Simulation summary

crystal, symmetry, system, method, IP [eV]
(30-1) Lu12Sb3PO28 surface, "C2/m, no. 12", -, r²SCAN, 5.87
Ag2NiF4, P21/c, (100) surface, r²SCAN, 5.49